Simulation summary

[r2SCAN meta-GGA] monoclinic Al₂MoO₅ [C2/m]: atomic volume = 10.9 Å³ per atom
[r2SCAN meta-GGA] LaTaTcO6 [F-43m]: atomic volume = 13.5 Å³ per atom
[r2SCAN meta-GGA] orthorhombic O₃Sr₅ [Pmmn]: atomic volume = 25.9 Å³ per atom
[r2SCAN meta-GGA] cubic Hf₂IrMn [Fm3̄m]: atomic volume = 16.5 Å³ per atom
[r2SCAN meta-GGA] Cu2ZrRuO6 [P2/m]: atomic volume = 12.0 Å³ per atom
[r2SCAN meta-GGA] orthorhombic C₃Nb₃Sb [Pmmm]: atomic volume = 15.7 Å³ per atom
[r2SCAN meta-GGA] tetragonal B₂Co₂La [I4/mmm]: atomic volume = 13.2 Å³ per atom
[r2SCAN+rVV10] monoclinic C₂F₂Ge₅ [P2₁/m]: atomic volume = 18.4 Å³ per atom